r2SCAN meta-GGA gives HfCoNi2 (space group P4/mmm) (remark: metallic, and in good metals electrons carry most of the heat) a bulk over shear modulus of 1.89, a longitudinal sound speed of 5.31 km/s, a transverse sound speed of 2.95 km/s, a mean sound speed of 3.29 km/s, a Debye temperature of 421 K and a minimum lattice thermal conductivity of 1.2 W/(m K).

In experiments on SrBPO5 (P3121), the density is 3.77 g/cm³ (trigonal, experimental density). r2SCAN meta-GGA gives SrBPO5 (space group P3121) a shear modulus of 60.0 GPa, a Young's modulus of 149 GPa, a Poisson ratio of 0.25, a density of 3.75 g/cm³, a hydrostatic bulk modulus of 97.9 GPa and a universal anisotropy index of 0.28.

r2SCAN + SOC predicts that Cr3MnAs4 (space group P2/m) has a magnetic anisotropy constant of 0.25 MJ/m³, a magnetic anisotropy energy of 0.054 meV per magnetic atom, a magnetic anisotropy field of 0.57 T, a magnetic hardness parameter of 0.51, a bound on the energy product of 242 kJ/m³ and a spin magnetisation of 1.10 T.

r2SCAN meta-GGA gives HfCuGaAl (space group Pmmm) a nearest neighbours (Cu–Al) of 2.78 Å and a nearest neighbours (Hf–Ga) of 2.78 Å.